DFT results

Ga<sub>3</sub>NiPt<sub>4</sub>La<sub>2</sub> (space group C222, orthorhombic), substitutional silicon impurity at the gallium site (5-fold site), sublattice concentration 1/9 by DFT-HSE06 -> density of states within about 0.4 eV of the Fermi energy 0.407 states/eV per atom
Sc<sub>2</sub>PAs (space group P4/mmm, tetragonal) by v2-sregTM -> density of states within about 0.4 eV of the Fermi energy 0.125 states/eV per atom
InPt<sub>3</sub> (space group C2/m, monoclinic) by DFT-PBEsol -> density of states within about 0.4 eV of the Fermi energy 0.630 states/eV per atom
Y5ScCu4 (space group P4/mmm), neutral Sc-on-Cu antisite (site 1 of 2), 40-atom cell by DFT (LDA) -> density of states within about 0.4 eV of the Fermi energy 1.074 states/eV per atom
ZrHf<sub>2</sub>Sc<sub>3</sub>N<sub>6</sub> (space group C2/m, monoclinic), substitutional bismuth impurity at the scandium site (site 2 of 2), sublattice concentration 1/12 by SG4 -> density of states within about 0.4 eV of the Fermi energy 0.239 states/eV per atom
Y2Au2Pb (space group P42/mnm), (100) surface, 4.0 Å film by DFT-PBEsol -> density of states within about 0.4 eV of the Fermi energy 0.746 states/eV per atom
Pt<sub>9</sub>V<sub>2</sub>Ti (space group P4/mmm, tetragonal), substitutional zirconium impurity at the vanadium site, sublattice concentration 1/8 by DFT-r2SCAN -> density of states within about 0.4 eV of the Fermi energy 0.660 states/eV per atom, spin polarization ratio near the Fermi energy 47.70 %, total magnetic moment per cell 10.74 Bohr magnetons, largest local spin magnetic moment μ<sub>spin</sub> 1.870 Bohr magnetons
WScF<sub>6</sub> (space group Fm-3m, cubic), neutral interstitial hydrogen, 32-atom supercell by DFT-r2SCAN -> density of states within about 0.4 eV of the Fermi energy 0.943 states/eV per atom
In<sub>4</sub>NiPd (space group Fmmm, orthorhombic), neutral palladium vacancy, 24-atom supercell by DFT-r2SCAN -> density of states within about 0.4 eV of the Fermi energy 0.423 states/eV per atom
Au<sub>4</sub>Ca<sub>3</sub>Sr (space group P4/mmm, tetragonal) by DFT-PBEsol -> density of states within about 0.4 eV of the Fermi energy 0.605 states/eV per atom
In<sub>7</sub>As<sub>3</sub>Sb<sub>4</sub> (space group C2/m, monoclinic) by mBEEF -> density of states within about 0.4 eV of the Fermi energy 0.506 states/eV per atom
InAgIrMg (space group F-43m, cubic) by OFR2 -> density of states within about 0.4 eV of the Fermi energy 0.385 states/eV per atom
La2Au3AgAl4 (space group P-4m2) by DFT-HSE06 -> density of states within about 0.4 eV of the Fermi energy 0.436 states/eV per atom
Sn<sub>4</sub>MoS<sub>10</sub> (space group C2/m, monoclinic) by rVV10 -> density of states within about 0.4 eV of the Fermi energy 0.347 states/eV per atom, spin polarization ratio near the Fermi energy 10.46 %, polycrystalline shear modulus in the Voigt-Reuss-Hill approximation 20.41 GPa, isotropic Young's modulus in the Voigt–Reuss–Hill (VRH) scheme 52.03 GPa, largest local spin magnetic moment μ<sub>spin</sub> 0.549 Bohr magnetons, VRH Poisson's ratio 0.275
Nb<sub>2</sub>ZrSnS<sub>8</sub> (space group P3m1, trigonal), neutral sulfur-on-tin antisite, 48-atom supercell by r2SCAN+D3(BJ) -> density of states within about 0.4 eV of the Fermi energy 0.345 states/eV per atom
AlNb<sub>2</sub>C MAX phase by SOGGA11 -> density of states within about 0.4 eV of the Fermi energy 0.370 states/eV per atom
Y2AuZn (space group P4/mmm), Ag substituting for Au, 1 in 8 by HSEsol -> density of states within about 0.4 eV of the Fermi energy 0.507 states/eV per atom
Ni<sub>7</sub>Fe<sub>2</sub> (space group P-62m, hexagonal), substitutional zinc impurity at the iron site, sublattice concentration 1/6 by DFT-PBEsol -> density of states within about 0.4 eV of the Fermi energy 1.121 states/eV per atom, spin polarization ratio near the Fermi energy -46.67 %, total magnetic moment per cell 24.94 Bohr magnetons, largest local spin magnetic moment μ<sub>spin</sub> 2.655 Bohr magnetons
Ga<sub>8</sub>As<sub>3</sub>Sb<sub>5</sub> (space group P1, triclinic), neutral gallium vacancy (site 6 of 8), 32-atom supercell by HSE12 -> density of states within about 0.4 eV of the Fermi energy 0.179 states/eV per atom
GaPdY<sub>2</sub> (space group Fm-3m, cubic) by DFT-HSE06 -> density of states within about 0.4 eV of the Fermi energy 0.485 states/eV per atom
Zr2Ir2NiCuAl2 (space group P-4m2), Hf substituting for Zr, 25% Hf by DFT (LDA) -> density of states within about 0.4 eV of the Fermi energy 0.627 states/eV per atom
AuPd<sub>14</sub>Mn (space group P4/mmm, tetragonal) by DFT-HSE06 -> density of states within about 0.4 eV of the Fermi energy 0.567 states/eV per atom, spin polarization ratio near the Fermi energy -61.86 %, largest local spin magnetic moment μ<sub>spin</sub> 4.473 Bohr magnetons
HfNb7C6Si2 (space group P3m1), W substituting for Nb (site 5 of 7), 3.57% W by DFT-HSE06 (remark: doubtful: a reported test of magnetic order or of stability may not show what is said of it) -> density of states within about 0.4 eV of the Fermi energy 0.309 states/eV per atom
Al<sub>3</sub>Zn<sub>3</sub>Ta<sub>2</sub> (space group Pmmm, orthorhombic) by DFT-PBEsol -> density of states within about 0.4 eV of the Fermi energy 0.334 states/eV per atom
Au<sub>2</sub>Sr<sub>4</sub>O (space group I4/mmm, tetragonal) by revTPSS -> density of states within about 0.4 eV of the Fermi energy 0.514 states/eV per atom
Ge<sub>5</sub>Si<sub>2</sub>C (space group Cmm2, orthorhombic), substitutional boron impurity at the carbon site, sublattice concentration 1/4 by DFT-HSE06 (remark: doubtful) -> density of states within about 0.4 eV of the Fermi energy 0.179 states/eV per atom
Sr4MoVO8 (space group Cmmm) by v2-sregTM -> density of states within about 0.4 eV of the Fermi energy 0.255 states/eV per atom, spin polarization ratio near the Fermi energy 68.67 %, largest local spin magnetic moment μ<sub>spin</sub> 1.276 Bohr magnetons
4H hexagonal Ag by DFT-PBEsol -> density of states within about 0.4 eV of the Fermi energy 0.285 states/eV per atom
tetragonal Pt<sub>2</sub>Si, substitutional magnesium impurity at the silicon site, sublattice concentration 1/8 by DFT-PBEsol (remark: doubtful) -> density of states within about 0.4 eV of the Fermi energy 0.313 states/eV per atom
Ba2IrO4 (space group I4/mmm) by DFT-PBEsol -> density of states within about 0.4 eV of the Fermi energy 0.472 states/eV per atom
Sc4Sb3Se (space group Cmmm) by HSEsol -> density of states within about 0.4 eV of the Fermi energy 0.258 states/eV per atom
Ir<sub>3</sub>Ru<sub>3</sub>W<sub>2</sub> (space group Pm, monoclinic), neutral tungsten-on-iridium antisite (site 1 of 3), 32-atom supercell by DFT-PBEsol -> density of states within about 0.4 eV of the Fermi energy 0.631 states/eV per atom